Calculated properties

Crystal & Space group & System & Method & Remark & Result \\
\hline
(001)-oriented Eu$_{5}$Pd$_{2}$ surface & C2/c, #15 & 7.6 Å thick & GGA-PBEsol & - & average nearest-neighbor distance ⟨d$_{NN}$⟩ 2.897 Å; geometric slab thickness excluding atomic radii 6.371 Å; separation of the closest pair of atoms 2.776 Å \\
Hg$_{2}$Mo$_{2}$O$_{7}$ & P$\bar{1}$, #2 & tungsten atom occupying a molybdenum lattice site (site 1 of 2), on 1 of 8 sublattice sites & r²SCAN & doubtful: two programs disagree under PBEsol & substitution energy E$_{sub}$ -0.81 eV \\
(110)-oriented CoPt$_{4}$Ni surface & P4/mmm, #123 & 7.7 Å thick & r²SCAN & - & surface energy 2.24 J m-2 \\
PtNb$_{2}$S$_{4}$Se$_{2}$ & C2/m, #12 & - & r2SCAN+D3(BJ) & - & formation energy per atom -0.98 eV atom⁻¹ \\
Sr$_{2}$Ni$_{2}$SbAsN & P1, #1 & - & GGA-PBEsol & - & electronic DOS in a window of about ±0.4 eV centered on the Fermi energy 0.585 states/eV per atom; ΔH$_{mix}$ relative to Sr$_{2}$Ni$_{2}$As$_{2}$N (C2/m) and Sr$_{2}$Ni$_{2}$Sb$_{2}$N (C2/m) 16.59 meV atom⁻¹ \\
TiAg$_{2}$Cu$_{3}$Al$_{4}$ & Cm, #8 & - & r²SCAN & - & electronic DOS in a window of about ±0.2 eV centered on the Fermi energy 0.487 states/eV per atom \\
CsSiP2O7F & P21 & Sb substituting for P (site 2 of 2), 1 in 8 & optB88-vdW & doubtful: it includes the strain energy of another functional's geometry & substitution energy E$_{sub}$ 4.93 eV \\
NaPoSe2 & I41/amd & (110) surface, 8.4 Å film & r²SCAN & - & average nearest-neighbor distance ⟨d$_{NN}$⟩ 2.853 Å; geometric slab thickness excluding atomic radii 6.232 Å; separation of the closest pair of atoms 2.806 Å \\